First-principles data

[r²SCAN+rVV10] amorphous Al3O3N, reaction Al-N + H2 → Al-H + H-N of one molecule with one Al-N bond, at one 1.89 Å bond picked as typical, with the attacked Al bonded to 1 O and 3 N, and the leaving N to 4 Al at angles of 82°, 88° and 114° to the bond, with the molecule beside it, before it reacts (remark: a learned potential made the glass): q_Bader(attacked Al) = 2.42 e, net Bader charge on the departing N = -2.36 e, QTAIM charge of the molecule's attacking H atom = -0.12 e, Bader charge on the transferred H atom = 0.00 e